Simulation summary

orthorhombic Cl3MnPZn2 (Pmm2) by DFT-r2SCAN -> magnetic moment 0.00 μB per atom
rhombohedral Ba2BiLuO6 (R-3) by DFT-PBE -> magnetic moment 0.00 μB per atom
orthorhombic chlorotrifluoromethane (Cmc21) by DFT-HSE06 -> magnetic moment 0.00 μB per atom
tetragonal CoLiMnO4 (P4122) by r2SCAN+U (remark: the magnetic order is undecided) -> magnetic moment 0.43 μB per atom
chalcopyrite CuGaS2 (I-42d) by HSEsol -> magnetic moment 0.00 μB per atom
NaLi3Rh2Bi2 (P-4m2) by DFT-r2SCAN -> magnetic moment 0.00 μB per atom
Mn2Be3Ge (P63/mmc) by DFT-r2SCAN -> magnetic moment 0.00 μB per atom
tetragonal Au2Ho3 (P4/mbm) by DFT-r2SCAN (remark: 4f moments left out) -> magnetic moment 0.00 μB per atom
triclinic AlCu4F15K4 (P-1) by DFT-r2SCAN -> magnetic moment 0.00 μB per atom
tetragonal AsMnV (P4/nmm) by DFT-r2SCAN -> magnetic moment 0.00 μB per atom
monoclinic Cl6Cr2CsTl (Cc) by r2SCAN+U+rVV10 -> magnetic moment 0.00 μB per atom
LiNi3Si2O8 (C2/m) by DFT-HSE06 -> magnetic moment 0.36 μB per atom
Ta10Mo2Ni3 (Cmmm) by DFT-r2SCAN -> magnetic moment 0.00 μB per atom
Sc4Rh7Si6 (Im-3m) by DFT-PBE -> magnetic moment 0.00 μB per atom
HAsO3 (Cc) by r2SCAN+rVV10 -> magnetic moment 0.00 μB per atom
cubic EuIr4La (F-43m) by DFT-r2SCAN -> magnetic moment 1.04 μB per atom
hexagonal EuGaSi (P-6m2) by DFT-r2SCAN -> magnetic moment 0.00 μB per atom
hexagonal ILi3O (P63/mmc) by DFT-PBE -> magnetic moment 0.00 μB per atom
ThSb (Fm-3m) by r2SCAN+rVV10 -> magnetic moment 0.00 μB per atom
WTc3 (P63/mmc) by DFT-r2SCAN -> magnetic moment 0.00 μB per atom
orthorhombic BNbReTa (Amm2) by DFT-r2SCAN -> magnetic moment 0.00 μB per atom
tetragonal CdNaRbTe2 (I-4m2) by HSEsol -> magnetic moment 0.00 μB per atom
cubic calcium hexafluorotitanate (Fm-3m) by DFT-HSE06 -> magnetic moment 0.00 μB per atom
rhombohedral AuCl2Li (R-3m) by HSE06+D3 -> magnetic moment 0.00 μB per atom
LiMg (R-3m) by DFT-r2SCAN -> magnetic moment 0.00 μB per atom
ThCr2Si2-type As2LaNi2 by DFT-PBE -> magnetic moment 0.00 μB per atom
Ba2LaTaO6 (P21) by DFT-HSE06 -> magnetic moment 0.00 μB per atom
orthorhombic HfOTi2 (Cmmm) by DFT-r2SCAN -> magnetic moment 0.00 μB per atom
tetragonal CsFeO2 (I-42d) by DFT-HSE06 -> magnetic moment 0.00 μB per atom
monoclinic F4NaPd (P21/c) by DFT-PBE -> magnetic moment 0.00 μB per atom
tetragonal CeRh2Si2 (I4/mmm) by DFT-PBE -> magnetic moment 0.12 μB per atom
cubic Ba2Po6Pt (Fm-3m) by r2SCAN+rVV10 -> magnetic moment 0.00 μB per atom